Calculated properties

r2SCAN predicts that orthorhombic intermetallic La2AlSn2 in Immm has a mean Bader charge (La) of 1.33 e, a mean Bader charge (Al) of 0.14 e and a mean Bader charge (Sn) of -1.40 e.
r2SCAN gives tetragonal intermetallic Y2NiPd3Al4 in P-4m2 a mean Bader charge (Y) of 1.77 e, a mean Bader charge (Ni) of -1.49 e, a mean Bader charge (Pd) of -2.66 e and a mean Bader charge (Al) of 1.48 e.
r2SCAN predicts that orthorhombic scandium ruthenium antimonide (Sc6Ru5Sb) in Immm has a mean Bader charge (Sc) of 1.49 e, a mean Bader charge (Ru) of -1.55 e and a mean Bader charge (Sb) of -1.19 e.
r²SCAN+rVV10 gives monoclinic rubidium scandium tin sulfide (Rb2Sc2SnS6) in C2/m a mean Bader charge (Rb) of 0.82 e, a mean Bader charge (Sc) of 1.89 e, a mean Bader charge (Sn) of 1.73 e and a mean Bader charge (S) of -1.19 e.
r2SCAN gives ScHfFeRh in P4mm a mean Bader charge (Sc) of 1.50 e, a mean Bader charge (Hf) of 1.42 e, a mean Bader charge (Fe) of -1.34 e and a mean Bader charge (Rh) of -1.59 e.
r²SCAN+U gives monoclinic silver copper fluoride (AgCu3F6) in C2/m a mean Bader charge (Ag) of 0.80 e, a mean Bader charge (Cu) of 1.22 e and a mean Bader charge (F) of -0.74 e.
r2SCAN gives cubic lanthanum ruthenium germanide (La5Ru3Ge2) in I213 a mean Bader charge (La) of 1.13 e, a mean Bader charge (Ru) of -1.37 e and a mean Bader charge (Ge) of -0.77 e.
r²SCAN+rVV10 gives orthorhombic GaPSe2S2 in P222 a mean Bader charge (Ga) of 1.22 e, a mean Bader charge (P) of 0.97 e, a mean Bader charge (Se) of -0.40 e and a mean Bader charge (S) of -0.69 e.
r2SCAN gives hexagonal intermetallic Zr3RhPt2Al3 in P-62m a mean Bader charge (Zr) of 1.71 e, a mean Bader charge (Rh) of -3.50 e, a mean Bader charge (Pt) of -3.01 e and a mean Bader charge (Al) of 1.46 e.
r²SCAN+rVV10 gives trigonal rubidium silver technetium chloride (RbAgTcCl6) in P-31c a mean Bader charge (Rb) of 0.89 e, a mean Bader charge (Ag) of 0.64 e, a mean Bader charge (Tc) of 1.74 e and a mean Bader charge (Cl) of -0.54 e.
r2SCAN gives monoclinic calcium platinum germanide (Ca4Pt4Ge3) in C2/c a mean Bader charge (Ca) of 1.40 e, a mean Bader charge (Pt) of -1.32 e and a mean Bader charge (Ge) of -0.11 e.
r2SCAN predicts that tetragonal intermetallic Rh5Zn in P4/mmm has a mean Bader charge (Rh) of -0.08 e and a mean Bader charge (Zn) of 0.40 e.
r2SCAN gives tetragonal radium zinc fluoride (Ra2ZnF6) in I4/mmm a mean Bader charge (Ra) of 1.76 e, a mean Bader charge (Zn) of 1.49 e and a mean Bader charge (F) of -0.83 e.
r2SCAN gives monoclinic RaGd2Si3O10 in P21/m a mean Bader charge (Ra) of 1.70 e, a mean Bader charge (Gd) of 2.24 e, a mean Bader charge (Si) of 3.32 e and a mean Bader charge (O) of -1.61 e.
r²SCAN+U predicts that orthorhombic cerium vanadium oxide (CeV2O5) in Cmcm has a mean Bader charge (Ce) of 2.21 e, a mean Bader charge (V) of 2.05 e and a mean Bader charge (O) of -1.26 e.
r2SCAN gives orthorhombic copper aluminum silicide (Cu8AlSi2) in Immm a mean Bader charge (Cu) of -0.22 e, a mean Bader charge (Al) of 1.62 e and a mean Bader charge (Si) of 0.07 e.
r²SCAN+rVV10 predicts that monoclinic C6H8FeN8O2S2 in C2/c has a mean Bader charge (Fe) of 1.55 e, a mean Bader charge (C) of 0.89 e, a mean Bader charge (O) of -1.25 e, a mean Bader charge (N) of -1.00 e, a mean Bader charge (H) of 0.41 e and a mean Bader charge (S) of 0.14 e.
r2SCAN predicts that monoclinic zirconium tetrafluoride in P21/c has a mean Bader charge (Zr) of 2.93 e and a mean Bader charge (F) of -0.73 e.
r2SCAN predicts that orthorhombic intermetallic YSc3Rh in Pmmn has a mean Bader charge (Y) of 1.06 e, a mean Bader charge (Sc) of 0.71 e and a mean Bader charge (Rh) of -3.19 e.
r2SCAN gives V12NiSi3 in Pmmm a mean Bader charge (V) of 0.50 e, a mean Bader charge (Ni) of -1.48 e and a mean Bader charge (Si) of -1.49 e.
r2SCAN gives Mg8Ir2Pd in Immm a mean Bader charge (Mg) of 1.49 e, a mean Bader charge (Ir) of -4.24 e and a mean Bader charge (Pd) of -3.48 e.
r2SCAN predicts that cubic intermetallic ZrMnRuRh in F-43m has a mean Bader charge (Zr) of 1.62 e, a mean Bader charge (Mn) of 0.65 e, a mean Bader charge (Ru) of -1.09 e and a mean Bader charge (Rh) of -1.19 e.
r2SCAN gives Sc2HfNb3N6 in C2/m a mean Bader charge (Sc) of 1.79 e, a mean Bader charge (Hf) of 2.24 e, a mean Bader charge (Nb) of 1.79 e and a mean Bader charge (N) of -1.86 e.
r²SCAN+U gives alluaudite-type AgCo3(HPO4)2(PO4) a mean Bader charge (Ag) of 0.72 e, a mean Bader charge (Co) of 1.49 e, a mean Bader charge (H) of 0.67 e, a mean Bader charge (P) of 3.87 e and a mean Bader charge (O) of -1.51 e.
r2SCAN predicts that tetragonal intermetallic BaAg4Al9 in I4/mcm has a mean Bader charge (Ba) of 1.24 e, a mean Bader charge (Ag) of -1.34 e and a mean Bader charge (Al) of 0.46 e.
r2SCAN predicts that orthorhombic magnesium iron germanide (MgFeGe2) in Cmcm has a mean Bader charge (Mg) of 1.59 e, a mean Bader charge (Fe) of -0.49 e and a mean Bader charge (Ge) of -0.55 e.
r²SCAN+U+rVV10 gives trigonal RbVSbI6 in P312 a mean Bader charge (Rb) of 0.83 e, a mean Bader charge (V) of 1.24 e, a mean Bader charge (Sb) of 1.08 e and a mean Bader charge (I) of -0.53 e.
r²SCAN+rVV10 predicts that triclinic C19H13ClF2N2O2 in P-1 has a mean Bader charge (C) of 0.27 e, a mean Bader charge (H) of 0.12 e, a mean Bader charge (O) of -1.19 e, a mean Bader charge (N) of -1.33 e, a mean Bader charge (Cl) of -0.21 e and a mean Bader charge (F) of -0.69 e.
r²SCAN+rVV10 gives triclinic C20H8CoN6S8 in P-1 a mean Bader charge (Co) of 0.71 e, a mean Bader charge (C) of 0.13 e, a mean Bader charge (N) of -1.30 e, a mean Bader charge (H) of 0.11 e and a mean Bader charge (S) of 0.45 e.
r2SCAN predicts that rhombohedral intermetallic Ca3Au2Al7 in R-3m has a mean Bader charge (Ca) of 1.32 e, a mean Bader charge (Au) of -2.32 e and a mean Bader charge (Al) of 0.10 e.
r²SCAN+U gives monoclinic calcium cobalt hafnium oxide (Ca2CoHfO6) in P21/c a mean Bader charge (Ca) of 1.60 e, a mean Bader charge (Co) of 1.74 e, a mean Bader charge (Hf) of 2.63 e and a mean Bader charge (O) of -1.26 e.
r2SCAN gives AgCuSnSe4 in Imma a mean Bader charge (Ag) of 0.34 e, a mean Bader charge (Cu) of 0.61 e, a mean Bader charge (Sn) of 1.35 e and a mean Bader charge (Se) of -0.57 e.